DFT results

| Crystal | Symmetry | Method | Remark | Cs$_2$As$_3$–Cs$_2$P$_3$ mixing energy (Fmmm endmembers as reference) [meV per atom] |
|---|---|---|---|---|
| Cs$_2$AsP$_2$ | C2/m | PET-OMat-S (machine-learned potential) | doubtful: the cell and its end members may not have kept one structure | 19.32 |